Simulation summary

r2SCAN ΔSCF on r2SCAN+rVV10 geometries predicts that an F atom (bonded to Xe) of intact adsorbed XeF2 on hydroxylated (001) surface of monoclinic HfO<sub>2</sub> with 7.6 bridging OH groups per nm² (surface concentration Γ = 0.95 nm⁻²) (remark: not checked against measurements; at best metastable, as a reacted form is lower; less sure, as electrons probably drifted into a level that the hole pulls down) has a F 1s binding energy shift relative to F bonded to Xe in gas-phase XeF<sub>2</sub> of -1.07 eV and a final-state relaxation contribution to the F 1s chemical shift from fluorine bonded to xenon in the free XeF<sub>2</sub> molecule of -2.02 eV.
DFT (LDA) predicts that substitutional Co on the Ni site at the Σ5(210)[001] symmetric tilt grain boundary of CsCl-type NiAl (solute coverage 2.73 atoms/nm²) (remark: the solute's site lies off the boundary plane; the functionals differ on the solute's moment) has a magnetic moment of the Co impurity of 0.00 μ_B.
DFT-r2SCAN predicts that an O atom (bonded to 2 In and 1 Ga; 2.90 Å from the defect) at an O vacancy holding one H (charge +1; as H on metal; the missing O was bonded to 2 In and 1 Ga; nearest metals Ga at 1.7 Å, In at 2.1 Å, In at 2.3 Å, Ga at 3.4 Å and Ga at 3.5 Å) in amorphous indium-gallium oxide (1:2 In:Ga) (remark: not checked against measurements; a learned potential made the glass; without the cell's charged background, about 0.2 eV higher per unit of positive charge; with the core hole its sign may differ) has an O 1s binding energy shift in the initial-state approximation, relative to the O mean in the pristine film of -0.08 eV and an O 1s binding energy shift without final-state effects, relative to the same atom in the absence of the defect of 0.19 eV.
HISS predicts that O interstitial near the amorphous Al<sub>2</sub>O<sub>3</sub>/amorphous InGaZn<sub>4</sub>O<sub>7</sub> interface (5.1 Å into the amorphous Al2O3 from interface 1, bonded to 3 Al at charge 0, bonded to 3 Al at charge -2, Fermi level at the VBM of amorphous InGaZn4O7, against O2 molecules) (remark: one site in one model; the defect moves or rebonds away from this site; not checked against measurements) has a defect formation energy in charge state 0 of 1.25 eV and a defect formation energy in charge state -1 of 3.74 eV.
PBEsol ΔSCF on r2SCAN+rVV10 geometries gives an N atom (bonded to 2 H and N; donating 2 H bonds to O) of intact adsorbed N2H4 on bare TiO<sub>2</sub> anatase (101) surface (surface concentration Γ = 0.86 nm⁻²) an E<sub>B</sub>(N 1s) (adsorbate-free surface E<sub>vac</sub> = 0, calibrated to one experimental line) of 405.04 eV.
transition-state theory with Eckart tunneling on r2SCAN-D4//ωB97X-D3(BJ) gives the gas-phase insertion SiH2I2 + SiHCl → SiH2ClSiHI2 (remark: the same calculation in ωB97M-V missed its lab check on rates; may be far slower at low pressure) a decadic logarithm of the reaction rate constant in cm³ per molecule per second at 100 °C in the high-pressure limit of -10.5, a decadic logarithm of the reaction rate constant in cm³ per molecule per second at 200 °C in the high-pressure limit of -11.3, a decadic logarithm of the reaction rate constant in cm³ per molecule per second at 300 °C in the high-pressure limit of -11.9 and a decadic logarithm of the reaction rate constant in cm³ per molecule per second at 400 °C in the high-pressure limit of -12.2.
r2SCAN with semicore states predicts that an In atom (bonded to 6 O at 2.11 to 2.49 Å) in amorphous In-Ga-Zn oxide (In:Ga:Zn = 5:1:3) (defect-free, quenched sample 5) (remark: such values missed their lab check, which had only other elements; a learned potential made the glass) has a ¹¹⁵In quadrupolar coupling constant C_Q of 360 MHz.
HSE06 on r2SCAN geometries gives an O atom (bonded to 1 In and 2 Ga; 2.63 Å from the defect) at interstitial H (charge -1; as H on metal; nearest metals Zn at 1.6 Å, In at 1.9 Å, Ga at 2.5 Å, Ga at 3.0 Å and Ga at 3.4 Å) in amorphous In-Ga-Zn oxide (In:Ga:Zn = 1:1:2) (remark: such values missed their lab check; a learned potential made the glass; usually not the lowest form at this charge; includes a lasting rearrangement of the glass) a C_Q (e²qQ/h) of ¹⁷O of 6.33 MHz.
DFT-r2SCAN gives a Si vacancy near the interface of pseudomorphic Si on Si0.75Ge0.25(001) (2.0 Å into the Si from interface 1, at a site bonded to 4 Si, Fermi level at the VBM of Si0.75Ge0.25, against Si) (remark: one site in one model; not checked against measurements) a defect formation energy in charge state -2 of 4.81 eV.
a mean-field microkinetic model on optB88-vdW//rev-vdW-DF2 (worse than guessing on published processes) predicts that thermal Ir ALD on Ir(111) (Ir(COD)Cp/purge/O<sub>2</sub>/purge/NH<sub>3</sub>/purge) (doses: 10 Pa for 2 s then 100 Pa for 10 s then 100 Pa for 10 s, with 5 s purges, cod: 1,5-cyclooctadiene) (remark: this model missed its lab check; the model has no sink for the precursor's carbon, so any that stays limits growth; etching; that may be false, as this functional puts deposition too far uphill; the outcome rests on a by-product's vapour pressure, which is very unsure; etching may be this functional's error) has a net GPC (Ir, 400 °C) of -0.45 atoms/nm².
HISS predicts that near-interfacial V_O defect containing 2 added Cl atoms, a-SiO<sub>2</sub> on a-InGaZnO<sub>4</sub> (z = 1.3 Å into amorphous InGaZnO<sub>4</sub>, with z = 0 at interface 1) (remark: one site in one model; a metastable level in HSE06; the glass itself may hold the carrier; includes a wider rearrangement of the stack; its depth differs with its charge; the same calculation in HSE06 missed its lab check) has a (+2/+1) charge transition level above the a-InGaZnO<sub>4</sub> VBM of 2.78 eV.
DFT-HSE06 predicts that lanthanum at the aluminum position in alpha-Al<sub>2</sub>O<sub>3</sub> (ground-state configuration in each charge state) (remark: not checked against measurements) has a relaxation volume for q = +1, E<sub>F</sub> at the VBM of 18.6 Å^3 and a relaxation volume in charge state +1 with the Fermi level at the conduction band minimum of 26.8 Å^3.